According to HSE06+D3(BJ), a 2D sheet of Al3Ga5Te4Se2S2 (remark: doubtful) has an electron affinity χ of 3.65 eV.
According to LDA, Ge_B in a sheet of boron nitride (BN) (1 of 16 replaced) (remark: doubtful) has an electron affinity χ of 4.50 eV.
At the PBEsol level, the MgZn3O4 (010) surface [Amm2] (slab thickness = 11.9 Å) shows an electron affinity χ of 5.84 eV.
According to r2SCAN, the 3C-silicon carbide (110) surface (H-capped slab of thickness 7.7 Å) has an electron affinity χ of 2.85 eV.
According to PBEsol, the RbLuOS (11-20) surface [R3m] (slab thickness = 7.4 Å) has an electron affinity χ of 1.49 eV.
At the LAK level, a 2D sheet of ZrV2O6H2 [P-3m1] (2 monolayers) shows an electron affinity χ of 4.95 eV.
At the PBEsol level, the (010) surface of Sb4Se3Te3 [C2/m] (8.3 Å film) shows an electron affinity χ of 4.07 eV.
According to PBEsol, the (11-20) surface of Al2PAs [R3m] (3.9 Å film) has an electron affinity χ of 3.83 eV.
According to r2SCAN, the Ga3As2P (100) surface [I-4m2] (slab thickness = 10.0 Å) has an electron affinity χ of 4.17 eV.
At the PBE+D4 level, a 2D sheet of bismuth bromide (BiBr3) [C2/m] (1L) shows an electron affinity χ of 4.18 eV.
At the PBEsol level, the (001) surface of Sc2TaNbO8 [Immm] (6.8 Å film) shows an electron affinity χ of 4.02 eV.
According to HSE06@PBE, a 2D sheet of palladium selenite (PdSeO3) [P21/m] (2 monolayers) has an electron affinity χ of 3.76 eV.
According to PBE, the Al2Ga3P5 (100) surface [I-4m2] (slab thickness = 7.8 Å) has an electron affinity χ of 4.20 eV.
At the HSEsol level, the MgZnSSe (11-20) surface [P3m1] (slab thickness = 4.1 Å) shows an electron affinity χ of 3.00 eV.
According to optB88-vdW, a 2D sheet of 2H-cadmium iodide (1L) has an electron affinity χ of 4.15 eV.
At the optB86b-vdW level, Al substituting for B in a sheet of BP (1 in 16) shows an electron affinity χ of 4.21 eV.
At the PBE+D3(BJ) level, a sheet of TlGa3Ge4Te4 [Cm] (2 layers) (remark: doubtful) shows an electron affinity χ of 4.42 eV.
According to PBEsol, the (11-20) surface of ZnSiAsSb [R3m] (4.1 Å film) has an electron affinity χ of 4.32 eV.
At the LDA level, a 2D sheet of PbGeS3 [P21/c] (1L) shows an electron affinity χ of 3.98 eV.
According to r²SCAN+D3(BJ), a sheet of W3S5Se [Cm] (1 layer) (remark: doubtful) has an electron affinity χ of 3.72 eV.
According to PBE+D3(BJ), a sheet of SrBi2O4 [C2/m] (2 layers) has an electron affinity χ of 2.07 eV.
At the optB88-vdW level, the BaCaF4 (11-20) surface [R-3m] (slab thickness = 6.2 Å) shows an electron affinity χ of 1.15 eV.
According to PBEsol, a sheet of ScFeCl6 has an electron affinity χ of 6.65 eV.
At the PW91 level, a neutral Se-on-W antisite in a sheet of WSe2 (36-atom cell) shows an electron affinity χ of 4.52 eV.
According to r2SCAN, the (11-20) surface of PdTeSe [P3m1] (3.9 Å film) has an electron affinity χ of 4.10 eV.
According to LDA, the germanium-III (001) surface (H-capped slab of thickness 8.9 Å) has an electron affinity χ of 3.47 eV.
At the RPBE level, the ScGa2Al3N6 (010) surface [C2/m] (slab thickness = 13.4 Å) shows an electron affinity χ of 4.20 eV.
At the PBE+D3(BJ) level, a 2D sheet of monoclinic arsenic selenide (2 monolayers) shows an electron affinity χ of 3.96 eV.
According to HSE06@PBE, the Cd2MgSeTe2 (11-20) surface [P3m1] (slab thickness = 6.8 Å) has an electron affinity χ of 3.68 eV.
According to vdW-DF2, the (100) surface of BaSeO4 [Pnma] (13.7 Å film) has an electron affinity χ of 2.43 eV.
According to PBEsol, the (100) face of diindium pentatelluride (In2Te5) [I4/m] (slab thickness = 8.0 Å) has an electron affinity χ of 4.14 eV.
According to HSE06@PBE, a 2D sheet of In2SeS [Cm] (1L) (remark: doubtful) has an electron affinity χ of 3.50 eV.